Calculated properties

(0 0 1)-oriented Hf₂Au surface (I4/mmm, tetragonal), film 11.5 angstroms in thickness; PET-OMat-S (machine-learned potential); specific surface energy: 2.3 J/m²
SnSi₂ (Cm, monoclinic), neutral V_Si (next to 1 Si and 3 Sn), 30-atom supercell; DFT (PBE); average nearest-neighbor outward relaxation at the defect site: -0.261 Å; maximum host-atom displacement Δr_max: 0.439 Å
SiO₂ (Ima2, orthorhombic), neutral V_Si, 36-atom supercell; revPBE+D3(BJ) (remark: doubtful: the moment doesn't fit the electron count, so bands are partly filled on this k-mesh); cell spin magnetic moment: 2.986 Bohr magnetons; largest on-site spin moment: 0.714 Bohr magnetons
(101̄0)-oriented NiCuSb₂ surface (P3̄m1, trigonal), film 10.5 angstroms in thickness; AM05; DOS within ~0.2 eV of EF: 0.494 states/eV per atom
(1 1 0)-oriented RuCoZnGe surface (F4̄3m, cubic), film 8.2 angstroms in thickness; DFT (PBE) (remark: doubtful: it includes the strain energy of another functional's geometry); specific surface energy: 1.7 J/m²
Ni (Fm-3m), (111) surface, 4.0 Å film; DFT (PBEsol); work function: 5.2 eV [experimental value: work function = 5.22 eV (fcc, single crystal, (111) face, thermionic emission)]
(1 0 0)-oriented NbWSi₄ surface (C2/m, monoclinic), film 12.0 angstroms in thickness; DFT (r2SCAN) (remark: doubtful: it includes the strain energy of another functional's geometry); specific surface energy: 2.2 J/m²
SnPt₄Se₁₀ (C2/m, monoclinic); PBE+D3(BJ); mean interlayer spacing ⟨d⟩: 5.009 Å
TiSnO₄ (Pmn2₁, orthorhombic), neutral V_Sn, 24-atom supercell; LDA+U; calculated largest eigenvalue gap in the neighborhood of the Fermi level: 2.131 eV; calculated E_gap (HOMO-LUMO): 0.000 eV
ordered In₀.₂₅Ga₀.₂₅Al₀.₅P (P4̄2m, tetragonal), Pb_In, site fraction 1/4; PBE+D3; cell spin magnetic moment: 0.909 Bohr magnetons; largest on-site spin moment: 0.095 Bohr magnetons
ZrSiC₂ (P6₃mc, hexagonal), neutral V_C (4-fold site), 32-atom supercell; DFT (r2SCAN) (remark: doubtful: the moment doesn't fit the electron count, so bands are partly filled on this k-mesh); cell spin magnetic moment: 0.562 Bohr magnetons; largest on-site spin moment: 0.052 Bohr magnetons
brucite-type H₂CdO₂, neutral V_Cd, 30-atom simulation cell, with respect to the elemental phases; MACE-MPA-0+D3(BJ) (machine-learned potential); defect formation energy: 5.0 eV
(0 1 0)-oriented Ta₂O₅ surface (Pmmn, orthorhombic), film 19.7 angstroms in thickness; PBE0@PBE; IP: 7.2 eV
(1 1 0)-oriented cubic BSb surface, film 5.5 angstroms in thickness; DFT (r2SCAN); mean nearest-neighbour distance: 2.250 Å; geometric slab thickness excluding atomic radii: 4.168 Å; shortest interatomic distance: 2.232 Å
BiSb3SeTe5 (Cm), neutral Se-on-Te antisite (site 4 of 5), 30-atom cell, from the pure elements; PBE+D3(BJ); defect formation energy: -0.1 eV
CoMnP₂ (Pmn2₁, orthorhombic); PET-OMat-S (machine-learned potential); arithmetic mean of the Voigt and Reuss shear moduli: 106.5 GPa; E_VRH: 264.8 GPa; ν (Hill average): 0.244; longitudinal sound velocity vl (polycrystalline): 7.048 km/s; transverse sound velocity vt of the polycrystalline aggregate: 4.103 km/s; ΘD (elastic): 599.7 K